Computed values

* ScTaIr2Sb2 in Pmn2_1, orthorhombic: r²SCAN C11 269 GPa, C12 104 GPa, C13 119 GPa, C22 260 GPa, C23 116 GPa, C33 255 GPa
* InGaTeSe in P3m1, trigonal: r2SCAN+rVV10 and r2SCAN C11 69.6 GPa, C12 18.5 GPa, C13 13.8 GPa, C33 27.2 GPa, C44 10.0 GPa, C14 5.7 GPa
* γ-calcium metaphosphate in Cc, monoclinic: r²SCAN C11 108 GPa, C12 50.1 GPa, C13 45.2 GPa, C22 136 GPa, C23 47.6 GPa, C33 84.5 GPa
* Co4SnS8 in F-43m, cubic: r²SCAN C11 117 GPa, C12 64.8 GPa, C44 53.5 GPa
* CaNb3O8 in Cm, monoclinic: PBEsol+U C11 223 GPa, C12 96.2 GPa, C13 91.6 GPa, C22 292 GPa, C23 70.8 GPa, C33 264 GPa
* Ba2NbO(PO4)2F in P2_1, monoclinic: r²SCAN C11 99.8 GPa, C12 23.5 GPa, C13 31.3 GPa, C22 71.1 GPa, C23 26.5 GPa, C33 100 GPa
* TlSrVO4 in P2_12_12_1, orthorhombic: r²SCAN C11 110 GPa, C12 37.3 GPa, C13 46.6 GPa, C22 118 GPa, C23 37.2 GPa, C33 112 GPa
* BaSrMgTeO6 in F-43m, cubic: r²SCAN C11 221 GPa, C12 85.4 GPa, C44 101 GPa
* In3CrS6 in R3, rhombohedral: r2SCAN and PBEsol+U C11 144 GPa, C12 71.3 GPa, C13 57.0 GPa, C33 126 GPa, C44 30.3 GPa, C14 1.6 GPa
* Na2BaPbO4 in I-42m, tetragonal: r²SCAN C11 137 GPa, C12 44.0 GPa, C13 41.5 GPa, C33 59.5 GPa, C44 19.4 GPa, C66 0.5 GPa
* Be2GeSiP4 in I-4: r²SCAN C11 168 GPa, C12 57.6 GPa, C13 58.7 GPa, C33 172 GPa, C44 88.6 GPa, C66 88.0 GPa
* selenium monosulfide in P2_12_12_1, orthorhombic: r2SCAN+rVV10 and r2SCAN C44 10.9 GPa, C55 9.7 GPa, C66 7.3 GPa
* LaAuSn in F-43m, cubic: r²SCAN C11 128 GPa, C12 49.1 GPa, C44 25.6 GPa
* YAs3O9 in Cc, monoclinic: r²SCAN C11 75.8 GPa, C12 23.4 GPa, C13 13.0 GPa, C22 56.2 GPa, C23 21.0 GPa, C33 39.7 GPa
* LiP5 in Pna21: r²SCAN C44 16.8 GPa, C55 37.4 GPa, C66 14.4 GPa
* SrBi4Si3O13 in P6_3, hexagonal: r²SCAN C11 157 GPa, C12 47.7 GPa, C13 41.9 GPa, C33 124 GPa, C44 43.4 GPa
* Bi7O5F11 in C2, monoclinic: r²SCAN C11 118 GPa, C12 43.0 GPa, C13 43.7 GPa, C22 86.1 GPa, C23 38.2 GPa, C33 148 GPa
* BaSrW2O8 in I-4m2, tetragonal: r²SCAN C11 115 GPa, C12 21.5 GPa, C13 36.4 GPa, C33 140 GPa, C44 17.6 GPa, C66 2.6 GPa
* RbGe3TaO9 in P-6c2: r²SCAN C11 118 GPa, C12 27.0 GPa, C13 55.0 GPa, C33 170 GPa, C44 33.0 GPa
* CaZr(SO4)3 in R3c: r²SCAN C11 99.5 GPa, C12 50.7 GPa, C13 72.7 GPa, C33 82.0 GPa, C44 44.6 GPa, C14 -16.9 GPa
* BaCrTeO6 in C2, monoclinic: r2SCAN and HSE06 C46 -22.2 GPa
* vanadyl molybdate in Cm, monoclinic: r2SCAN+U+rVV10 and HSE06 C44 43.8 GPa, C55 53.9 GPa, C66 32.7 GPa, C15 -6.3 GPa, C25 11.1 GPa, C35 0.6 GPa
* bromine mononitrate in P2_12_12_1, orthorhombic: r2SCAN+rVV10 and r2SCAN C11 14.0 GPa, C12 14.1 GPa, C13 8.6 GPa, C22 18.3 GPa, C23 2.1 GPa, C33 68.0 GPa
* SrCa3Sn4O12 in Pm, monoclinic: r²SCAN C11 265 GPa, C12 104 GPa, C13 119 GPa, C22 283 GPa, C23 102 GPa, C33 289 GPa
* CaIn2SnO6 in R3, rhombohedral: r²SCAN C11 269 GPa, C12 139 GPa, C13 103 GPa, C33 215 GPa, C44 65.1 GPa, C14 6.6 GPa
* Cu4MnSi2S7 in C2, monoclinic: r2SCAN and PBEsol+U C11 130 GPa, C12 70.0 GPa, C13 53.6 GPa, C22 115 GPa, C23 70.8 GPa, C33 133 GPa
* Mg2MnWO6 in R3, rhombohedral: r2SCAN+U and HSE06 C11 267 GPa, C12 116 GPa, C13 82.3 GPa, C33 243 GPa, C44 58.8 GPa, C14 17.0 GPa
* Sm3AgSiS7 in P63: r²SCAN C11 122 GPa, C12 41.5 GPa, C13 53.0 GPa, C33 125 GPa, C44 36.9 GPa
* α-chromium(III) oxyhydroxide in R3m, rhombohedral: r2SCAN+U+rVV10 and HSE06 C11 284 GPa, C12 80.0 GPa, C13 53.6 GPa, C33 236 GPa, C44 16.7 GPa, C14 -0.6 GPa
* sulvanite-type copper tantalum selenide in P-43m, cubic: r²SCAN C11 80.0 GPa, C12 16.5 GPa, C44 20.3 GPa
* BiTa7O19 in P-6c2: r²SCAN C11 255 GPa, C12 251 GPa, C13 101 GPa, C33 392 GPa, C44 76.5 GPa
* Cu2O3 in Fdd2: r²SCAN C44 92.0 GPa, C55 34.4 GPa, C66 93.5 GPa